DFT results

Task: estimate the r2SCAN+rVV10 result for the band of the bend of OH bonded to two Al (mixed with the bend of OH bonded to two Al and Mo; the 2nd highest in wavenumber of 4 such; 5 modes per cell) at the reacting site after the step O-H* + O-MoF5* → (O)2MoF4* + HF (earlier: MoF6 binds at O-H and loses F as HF) on surface-hydroxylated α-Al2O3(0001) with bridge-bonded OH at an areal density of 15.3 nm⁻² (in-plane cell area of 1.4 nm²) (remark: such values missed their lab check in r2SCAN+rVV10; the product may have lower forms).
Answer: intensity-weighted band center in the harmonic approximation 929 cm⁻¹ and ω_harm (D in place of H) 734 cm⁻¹

Q: What does rev-vdW-DF2 give for the band of the wag of NH2 bonded to Hf and Si (the lower in wavenumber of 2 such; one mode per cell) at the reacting site after the step N-HfCl3* + NH3 → N-HfCl2(NH2)* + HCl (earlier: HfCl4 binds at N-H and loses Cl as HCl) on β-Si3N4(0001) covered with NH2 (6.0 nm⁻²) and NH (6.0 nm⁻²) (in-plane cell area of 1.5 nm²) (remark: such values missed their lab check in r2SCAN+rVV10; the product may have lower forms)?
A: The harmonic frequency is 849 cm⁻¹.

Q: What does RPBE at r2SCAN's lattice give for the vacancy–hydrogen complex (V_O–H_i) in hafnon (hafnium silicate) (charge +1, Cs symmetry, local vibrational mode: the 2nd highest of 2, a bend or wag of H across its bond to Si, in a phonon gap) (remark: its lab check passed, but had no case like this; the H fills the vacancy)?
A: The harmonic vibrational frequency is 759 cm⁻¹.

Task: estimate the GGA-PBEsol result for the band of the bend of GeH bonded to two Ge (mixed with the bend of H bonded to two Ge; the lower in wavenumber of 2 such; one mode per cell) at the reacting site after the step H* + H* → H2(g) (with both atoms from the first of two neighbouring top atoms that aren't dimerised (GeH-H and GeH-H); each site atom also has an outer H) on (2×1) phase of H-covered Ge(001) (in-plane cell area of 2.6 nm²) (remark: the product may have lower forms).
Answer: harmonic frequency 347 cm⁻¹

Task: estimate the ωB97X-D3(BJ) result for gaseous GaFI2⁻ (doublet, anion of: fluorodiiodogallium).
Answer: vibrational wavenumber in the harmonic approximation (mode 1 out of 6, lowest first) 53 cm⁻¹, vibrational wavenumber in the harmonic approximation (mode 2 out of 6, lowest first) 122 cm⁻¹, vibrational wavenumber in the harmonic approximation (mode 3 out of 6, lowest first) 126 cm⁻¹, vibrational wavenumber in the harmonic approximation (mode 4 out of 6, lowest first) 196 cm⁻¹, vibrational wavenumber in the harmonic approximation (mode 5 out of 6, lowest first) 223 cm⁻¹ and vibrational wavenumber in the harmonic approximation (mode 6 out of 6, lowest first) 575 cm⁻¹

Q: What does r²SCAN give for the silicon–copper complex (Si_Hf–Cu_i) in monoclinic hafnium oxide [P2_1/c, no. 14] (charge +3, C1 symmetry, local vibrational mode: the only one, mainly a stretch of O-Si) (remark: its lab check passed, but had no case like this; may lie within the host's longitudinal optical band)?
A: The harmonic vibrational frequency is 862 cm⁻¹, the harmonic frequency with the defect's ²⁸Si replaced by ³⁰Si is 855 cm⁻¹ and the harmonic wavenumber after ¹⁶O → ¹⁸O isotopic substitution of one oxygen atom 1.66 Å from the defect's silicon is 833 cm⁻¹.

Q: What does GGA-PBEsol give for the band of the antisymmetric Si-C stretch of CH3 bonded to Si (mixed with the skeletal bend at Si bonded to two C, Cl and O; rock of CH3 bonded to Si; one mode per cell) at the reacting site after the step O-H* + SiMe3Cl → O-SiMe2Cl* + CH4 on amorphous SiO2 surface with 4.1 OH groups per nm² (in-plane cell area of 1.5 nm²) (remark: such values missed their lab check in r2SCAN+rVV10; one small patch, and a learned potential made the glass; the product may have lower forms)?
A: The harmonic frequency is 798 cm⁻¹.

Q: What does r²SCAN give for Mg on Si's site next to interstitial O in 4H-SiC [P63mc] (4H polytype, charge -2, C1 symmetry, local vibrational mode: the highest of 2 found about its light atoms, mainly a stretch of C-O)?
A: The harmonic vibrational frequency is 1231 cm⁻¹, the ω_harm (¹⁶O→¹⁸O at defect O) is 1198 cm⁻¹ and the wavenumber ν̃ in the harmonic approximation (C-13 rather than C-12 at a site 1.41 Å away from the defect's O) is 1211 cm⁻¹.

Task: estimate the HSE06 at r2SCAN's lattice result for Sc on Ga's site next to interstitial H in wurtzite GaN [P63mc] (charge -1, Cs symmetry, local vibrational mode: the highest of 4, mainly a stretch of Sc-H).
Answer: harmonic vibrational frequency 1655 cm⁻¹

Q: What does GGA-PBEsol give for the band of the wag of NH2 bonded to Al and Hf (mixed with the twist of NH2 bonded to Al and Hf; 2 modes per cell) at the reacting site after the step N-H* + Hf(NEtMe)4 → N-Hf(NEtMe)3* + HNEtMe on AlN(10-10), with one NH2 on each top Al and one H on each top N (0.9 nm² cell) (remark: the product may have lower forms)?
A: The intensity-weighted band center in the harmonic approximation is 822 cm⁻¹.

Q: What does HSE06 at r2SCAN's lattice give for Se on Si's site next to interstitial H in diamond cubic Si [Fd-3m] (charge 0, C3v symmetry, local vibrational mode: the 2nd highest of 2, a bend or wag of H across its bond to Si, 2-fold degenerate)?
A: The harmonic vibrational frequency (64-site supercell, single k-point) is 834 cm⁻¹.

Q: What does HSE06 at r2SCAN's lattice give for the hydrogen–oxygen complex (H_i–O_i) in monoclinic zirconia (charge -1, C1 symmetry, local vibrational mode: the 3rd highest of 3, a bend or wag of H across its bond to O) (remark: may lie within the host's longitudinal optical band)?
A: The harmonic vibrational frequency is 866 cm⁻¹.

Q: What does HSE06 at r2SCAN's lattice give for Al on Ga's site next to interstitial H in InGaZnO4 [P2/m] (Ga and Zn ordered in rows, charge +1, C1 but nearly Cs symmetry, local vibrational mode: the 3rd highest of 4) (remark: its lab check passed, but had no case like this; may lie within the host's longitudinal optical band)?
A: The harmonic vibrational frequency is 733 cm⁻¹.

Task: estimate the GGA-PBEsol result for the band of the twist of NH2 bonded to two Ru (one mode per cell) at the reacting site after the step NH3 → NH2* + H* (NH3 dissociates at a bond to H) on bare (0001)-oriented Ru (in-plane cell area of 1.0 nm²) (remark: such values missed their lab check in r2SCAN+rVV10; the product may have lower forms).
Answer: harmonic frequency 614 cm⁻¹

Q: What does r²SCAN give for a fluorine interstitial (F_i) in zincblende Si0.5Ge0.5 (an ordered alloy, charge -1, C3v symmetry, local vibrational mode: the highest of 3, mainly a stretch of Si-F, in a phonon gap) (remark: its lab check passed, but had no case like this; the cell may be too small; may depend on the cell's size and k-points)?
A: The harmonic vibrational frequency is 333 cm⁻¹ and the wavenumber ν̃ in the harmonic approximation (Si-30 replacing one Si-28 atom 1.85 Å away from the defect's F) is 330 cm⁻¹.

Task: estimate the GGA-PBEsol result for the band of the Si-O stretch of O bonded to three Mg and Si (one mode per cell) at the reacting site after the step O-H* + SiMe3(NMe2) → O-SiMe3* + HNMe2 on hydroxylated MgO(111), with 13.1 bridging OH per nm² (in-plane cell area of 0.9 nm²) (remark: such values missed their lab check in r2SCAN+rVV10; the product may have lower forms).
Answer: harmonic frequency 948 cm⁻¹